Simulation summary

## ScGaO$_3$ (space group C2/c, monoclinic), (0 0 1)-oriented surface, d$_{slab}$ = 5.3 Å
TM results
ionization energy: 6.30 eV

## NaSO2Br (space group P21/m), (010) surface, 5.5 Å film
HSE06 hybrid DFT results
ionization energy: 7.08 eV

## GaAl$_4$P$_2$As$_3$ (space group Imm2, orthorhombic), (1 0 0)-oriented surface, d$_{slab}$ = 5.9 Å
DFT (PBEsol) results
ionization energy: 5.37 eV

## Sn$_2$S$_3$Te (space group C2/m, monoclinic), sheet, number of layers: 2
r²SCAN+D3(BJ) results
ionization energy: 6.13 eV